Calculated properties

Crystal & Symmetry & Case & Theory & Volume [Å³/atom] \\
\hline
Sr$_2$PH & P4/mmm & - & GGA-PBEsol & 24.1 \\
Ga7N2P5 & R3m & - & DFT-LDA & 17.3 \\
CoAg & P3m1 & -0.5% biaxial strain in the (0001) plane & SevenNet-l3i5 (machine-learned potential) & 14.3 \\
CrTiCSi & R3m & - & GGA-PBEsol & 11.6 \\
Zn$_3$Cd$_3$S$_4$Se$_2$ & P3m1 & - & Stillinger-Weber (force field) & 23.2 \\
Hf$_3$SnO$_8$ & P3m1 & -2% (10$\bar{1}$0) biaxial strain & GGA-PBEsol & 29.2 \\
WMoRu6 & P-6m2 & -2% biaxial strain in the (0001) plane & GGA-PBEsol & 13.5 \\
AlGa$_2$InO$_6$ & R3 & +2.4% (0001) biaxial strain & GGA-PBEsol & 10.5 \\